When CaAlSiN3 (Cc) is calculated with an estimate of Eu²⁺'s light (r2SCAN+U ΔSCF and a learned potential's force constants), the estimated energy difference between the Eu(II) absorption and emission maxima is 0.27 eV and the estimated FWHM of the Eu²⁺ emission band at 300 K is 220 meV.
When BaP2N4 (P-31m) is calculated with an estimate of Eu²⁺'s light (r2SCAN+U ΔSCF and a learned potential's force constants), the estimated energy difference between the Eu(II) absorption and emission maxima is 0.21 eV and the estimated FWHM of the Eu²⁺ emission band at 300 K is 190 meV.
When LiLu3O5 (C2) (site: Lu1) is calculated with an estimate of Eu²⁺'s light (r2SCAN+U ΔSCF and a learned potential's force constants), the estimated energy difference between the Eu(II) absorption and emission maxima is 0.48 eV and the estimated FWHM of the Eu²⁺ emission band at 300 K is 294 meV.